First-principles data

Within RPBE//rev-vdW-DF2, the elementary step SiFI* → SiI* + F* on the Ru/Si-terminated (110) surface of RuSi in the CsCl structure type (remark: not checked against measurements) is found to have a reaction energy (each species adsorbed separately) of 0.52 eV.
Within RPBE//rev-vdW-DF2, the surface reaction MoO2(NH3)Br(ads) → MoO2(HBr)(NH2)(ads) on Mo/N-terminated β-Mo2N(001) (remark: this method puts whole depositions too far uphill) is found to have a reaction energy (each species adsorbed separately) of 1.45 eV.
Within r2SCAN+rVV10//rev-vdW-DF2, the surface reaction CH3CO_ads → CH3_ads + CO_ads over Rh(111) (remark: not checked against measurements; the slab's lower magnetic state isn't used) is found to have a reaction energy (each species adsorbed separately) of -0.55 eV.
The reaction GeH3* + H* → GeH2* + H2(g) (elimination from an adsorbed fragment; the group's H leaves with the other site's H) at the two atoms of one dimer (Ge-GeH3 and Ge-H) on 2×1-reconstructed Ge(001), otherwise H-terminated (in-plane supercell area 2.56 nm²) was studied in HSE06-D3(BJ)//r2SCAN+rVV10 (remark: not checked against measurements; the path's product lies well above the lowest), where its reaction energy (to the separated products) equals 1.72 eV, its reaction energy (to the adsorbed products, before desorption) equals 1.66 eV and its desorption energy of the gaseous product equals 0.05 eV.